compound, symmetry, system, method, result, expt.
trigonal Li3ScAs2, P-3m1, on the lattice of Li3GdAs2, hybrid DFT (HSE06), calculated lowest direct bandgap 1.466 eV, -
rhombohedral SrInGaSnO6, R3, -, evGW0@r2SCAN, calculated lowest direct bandgap 3.839 eV, -
Li3TaSe4, P-43m, on the lattice of Li3VSe4, DD-RSH-CAM, calculated lowest direct bandgap 4.898 eV, -
tetragonal CsBa2F5, I4/mmm, -, WC, calculated lowest direct bandgap 5.985 eV, -
In4GeSb2Se, I-42m, -, CAM-B3LYP, calculated lowest direct bandgap 2.278 eV, -
zinc-blende ZnS, F-43m, -, GW (G0W0 from PBE), calculated lowest direct bandgap 3.366 eV, "band gap 3.68 eV (zincblende, 300 K)"
rhombohedral Rb3SbTe3, R3m, -, B3PW91, calculated lowest direct bandgap 2.164 eV, -
monoclinic AsSbSeTe2, C2/m, -, HSE06+D3(BJ), calculated lowest direct bandgap 0.309 eV; harmonic mean of the directional hole effective masses 0.064 m_0, -
orthorhombic Ga5P3As2, Imm2, -, DFT (r2SCAN), calculated lowest direct bandgap 1.728 eV, "GaP0.6As0.4 (alloy, F-43m): smallest direct gap 2.16 eV (polycrystal, 1e+17 carriers per cm³, 300 K, electroreflectance)"
orthorhombic BAl3P3As, Pmm2, -, r2SCAN0, calculated lowest direct bandgap 2.431 eV, -
zinc-blende ZnTe, -, +2.25% biaxial strain in the (111) plane, DSH, calculated lowest direct bandgap 2.138 eV, unstrained ZnTe (F-43m): band gap 2.26 eV (298 K)
tetragonal bismuth oxyiodide, -, -, BEEF-vdW, calculated lowest direct bandgap 1.823 eV, "smallest direct gap 1.94 eV (298 K, optical absorption)"
chalcopyrite silver gallium telluride, -, -0.75% uniaxial strain along [110], evGW@r2SCAN, calculated lowest direct bandgap 1.321 eV, "unstrained AgGaTe2 (chalcopyrite, I-42d): band gap 1.32 eV (direct)"
tetragonal LiCuSc2Te4, I-42m, -, DFT-PBEsol, calculated lowest direct bandgap 1.321 eV, -
rhombohedral BeMg3S2Te2, R3m, -, HSEsol, calculated lowest direct bandgap 2.291 eV; harmonic mean of the directional hole effective masses 0.438 m_0, -
trigonal Pb4Cd2Se5Te, P-3m1, -, HSE12, calculated lowest direct bandgap 1.088 eV, -